| Formula | Symmetry | Functional | Result |
|---|---|---|---|
| Fe₆Ir₃Rh | P2₁/m | r2SCAN meta-GGA | μ0M 2.02 T; DOS spin polarization at EF -59 % |
| CuLaO₈W₂ | P1̄ | r2SCAN+SOC | SOC-induced valence-band spin splitting 0.00 meV; VB spin-splitting coefficient α 0.00 eV Å; CB spin splitting 0.00 meV; SOC-induced spin-splitting parameter α (conduction band) 0.00 eV Å |
| BiGdOSe₂ | P4/nmm | HSE06 hybrid DFT | theoretical min. direct gap 1.02 eV |
| LaRh2O6 | P-31m | r2SCAN meta-GGA | in-plane (ab) hole effective mass 1.3 m_0; mh* along c 44 m_0 |
| ZrTa2P | Cmcm | r2SCAN meta-GGA | ΔEf -0.82 eV atom⁻¹ |
| La4RuIn2 | P21/m | r2SCAN meta-GGA | resistivity × MFP, worst axis 55.0 ×10⁻¹⁶ Ω m² |
| Mg₆Zn₅ | C2/m | r2SCAN meta-GGA | cell volume per atom 18.5 Å³ per atom |
| CuNi₃Pt₄ | Pmma | r2SCAN meta-GGA | average Bader volume per Ni atom 9.9 Å^3; average Bader volume per Pt atom 16.6 Å^3; average Bader volume per Cu atom 9.9 Å^3 |
| AlFeW | I4mm | r2SCAN meta-GGA | D(EF) with spin-orbit interaction 0.44 per eV per atom; spin-orbit-corrected cohesive energy E_coh 5.30 eV atom⁻¹ |
| Au₂BiSi | R3̄m | r2SCAN meta-GGA | Au 5d partial density of states at the Fermi level per eV per Au atom 0.10; Si 3p partial density of states at the Fermi level per eV per Si atom 0.55; Bi 6s partial density of states at the Fermi level per eV per Bi atom 0.015; Bi 6p partial density of states at the Fermi level per eV per Bi atom 0.51 |
| Ba₂PuS₆ | P4₂/nmc | HSE06 hybrid DFT | theoretical min. direct gap 1.64 eV |
| Hf₂MoRu | P4/mmm | r2SCAN meta-GGA | theoretical SOC-corrected band gap 0.00 eV |
| MgAlCrS4 | Imma | r2SCAN meta-GGA | average spin moment per Cr atom including induced moments 3 Bohr magnetons |
| O₄PdSb | Pnc2 | r2SCAN meta-GGA | number of 4d electrons per palladium atom in filled states 8.1; Pd 4d-band center vs. EF (occupied states) -3.59 eV; number of 5s electrons per antimony atom in filled states 0.7; Sb 5s-band center vs. EF (occupied states) -9.72 eV; number of 5p electrons per antimony atom in filled states 1.1; Sb 5p-band center vs. EF (occupied states) -6.50 eV |
| Ba₂FeO₆W | R3̄m | r2SCAN+U | average spin moment per Fe atom including induced moments 4 Bohr magnetons |
| AlPt₄Sr₂Zn₃ | P4̄m2 | r2SCAN meta-GGA | D(EF) with spin-orbit interaction 0.36 per eV per atom |
| InK₃Se₃ | C2/m | r2SCAN+rVV10 | In-site Vzz 10.7 ×10²¹ V/m²; EFG asymmetry parameter η at the In site 0.69; magnitude of CQ(In) 199 MHz; highest pure quadrupole resonance frequency of indium 31.9 MHz |
| PtCuAl4 | P4/mmm | r2SCAN meta-GGA | average Bader volume per Pt atom 37.8 Å^3; average Bader volume per Cu atom 28.4 Å^3; average Bader volume per Al atom 8.2 Å^3 |
| Ca11InP9 | Iba2 | r2SCAN meta-GGA | mean atoms-in-molecules (AIM) charge on Ca 1.41 e; mean atoms-in-molecules (AIM) charge on In 0.59 e; mean atoms-in-molecules (AIM) charge on P -1.79 e |
| Ag₂Cu₅ | I4/mmm | r2SCAN meta-GGA | average interband ε₂ between 800 and 2500 nm 8.5 |
| IrSe₂ | Pnma | r2SCAN meta-GGA | bulk modulus divided by modulus of rigidity 1.84; P-wave velocity VP 4.54 km/s; transverse acoustic velocity 2.55 km/s; mean sound speed 2.84 km/s; Debye temperature 312 K; glass limit of κ_lat 0.73 W/mK |
| C₁₄H₂₁NO₃Si | P1̄ | HSE06 hybrid DFT | theoretical min. direct gap 3.35 eV; theoretical SOC-corrected band gap 3.31 eV |
| Mg2VI6 | P-31m | r2SCAN+U+rVV10 | theoretical band-gap energy 3.03 eV |
| B₂Ir₅Mg₂Zn | P4/mbm | r2SCAN meta-GGA | nearest-neighbour bond length d(Ir–B) 2.15 angstrom; nearest-neighbour bond length d(Ir–Zn) 2.58 angstrom; nearest-neighbour bond length d(Mg–B) 2.61 angstrom |